Simulation summary

| Compound | Symmetry | Case | Method | Remark | Result | expt. |
|---|---|---|---|---|---|---|
| C adatom on Si-precovered tetragonal WSi₂(112) (Si termination plus 14.5 Si adatoms/nm²) | - | lateral cell area: 1.24 nm² | rev-vdW-DF2 | this method missed its lab check on clean surfaces; the surface itself rearranges; the search may have missed a lower arrangement of the layer | shift in adsorption energy vs. the clean surface (positive if weaker) -1.21 eV | - |
| ordered Hf₀.₅Zr₀.₅O₂ | Pc, no. 7 | complex formed by a tantalum substitutional on hafnium and a zirconium vacancy, polar orthorhombic phase, Hf and Zr in alternate (001) planes, charge -3, atom: Ta with 7 O at 1.83 to 2.24 Å, part of the defect | r2SCAN ΔSCF | such values missed their lab check, which had only other elements; the frozen core may make Ta's shifts 10 to 20% too large | Ta 4f binding energy minus that of tantalum substituting for hafnium in charge state +1 -0.85 eV; initial-state contribution to the Ta 4f core-level shift relative to substitutional Ta on the Hf site in charge state +1 -0.89 eV; final-state relaxation contribution to the Ta 4f BE shift (reference: Ta on the Hf sublattice at charge +1) 0.04 eV | - |
| interstitial H near the interface of nitrided SiO2 on Si0.75Ge0.25(110) strained to Si | - | z = 5.1 Å into a-SiO₂ (z = 0 at interface 2), nearest bonded atoms 1 O at q = +1 and 1 Si at q = -1 | hybrid DFT (HSE06) | one site in one model | net spin magnetic moment in charge state 0 1 μ_B; IAO atomic charge of H for the defect in charge state 0 0.01 e; largest local magnetic moment by Hirshfeld analysis, on H, charge state 0 0.84 μ_B | - |
| gas-phase ion-pair formation e⁻ + InCl2(hmds) → InCl(hmds)⁺ + Cl⁻ + e⁻ | - | hmds: bis(trimethylsilyl)amido | ωB97M-V//ωB97X-D3(BJ) | not checked against measurements | 0 K thermochemical threshold energy 6.94 eV | - |
| Ni2Si | Pnma | P on Si's site near Si on Ni's site, replacing one 4c Ni atom whose nearest neighbor is Si at 2.29 Å | RPBE + defect scattering theory | not checked against measurements; another form has nearly the same energy | direction-averaged residual resistivity per atomic percent in the dilute limit 25.8 μΩ cm per at.% | - |
| amorphous In₂O₃ | - | In atom (bonded to 5 O; 2.88 Å from the defect) at interstitial H (charge -1; as H on metal; nearest metals In at 1.9 Å, In at 2.7 Å, In at 2.9 Å, In at 3.1 Å and In at 3.2 Å) | HSE06 on r2SCAN geometries | such values missed their lab check, which had only other elements; a learned potential made the glass; usually not the lowest form at this charge | nuclear quadrupole interaction constant C_Q(¹¹⁵In) -217 MHz | - |
| HfO2 | Pca21 | Si on Hf's site next to a vacancy of O, charge +1, at a 4-fold site of O, C1 symmetry | DFT (r2SCAN) | - | average Si–O bond length over 3 bonds to the defect Si 1.767 Å; net μ_spin 1 μ_B | - |
| β-Si₃N₄(101̄0) slab with 4.5 NH₂ and 4.5 NH surface sites per nm² | - | reaction N-H* + WF6 → N-WF5* + HF (first ligand exchange), lateral cell size 1.32 nm² | HSE06-D3(BJ)//r2SCAN+rVV10 | - | calculated pre-reaction bandgap of the thin slab with surface states included 4.67 eV; highest occupied level of the slab relative to the vacuum level before the reaction -5.52 eV; E_LUMO of the slab vs. vacuum (before the step) -0.85 eV | - |
| β-Ga2O3 | C2/m | Li on Ga's site next to Si on Ga's site, in its lowest form at each charge | hybrid DFT (HSE06) | the supercell may bias an open shell's anisotropy; not checked against measurements | lowest principal value of the force dipole tensor at defect charge q = 0 (positive when it dilates the crystal) -6.7 eV; intermediate eigenvalue of the elastic dipole tensor in charge state 0 (positive for lattice expansion) -3.3 eV; highest principal component of the elastic dipole tensor, P_max (charge state 0, positive for expansion of the host) -0.5 eV | - |
| the reaction N2H4* → 2 NH2* on Ru(10-15) precovered with 1.2 chd per nm² | - | 1.69 nm² cell, chd: 1,3-cyclohexadiene | optB88-vdW//rev-vdW-DF2 | the same calculation in rev-vdW-DF2 missed its lab check on clean surfaces' barriers; the clean surface's cell may differ in width | change in apparent activation energy relative to the clean surface, both measured from the gas phase 0.32 eV | - |
| otherwise clean Si(001)-2×1, with its top layer of Ge | - | band of the rock of SiH2 bonded to two Ge (one mode per cell) at the reacting site before the step SiH2* → SiH* + H* (bridging neighbouring atoms of two dimers in one row (Ge and Ge)), A_cell = 2.4 nm² | DFT (PBEsol) | - | harm. freq. 371 cm^-1 | - |
| zinc-blende CdS | F-43m | I on S's site | DD-RSH-CAM + a hydrogenic model with r2SCAN's band mass | this method missed its lab check | trap level E_t − E_v (+1/0) 2.65 eV; trap depth E_c − E_t (+1/0) 0.03 eV | CdS (P63mc): defect level below the conduction band = 32.1 meV (for I, donor, S site) |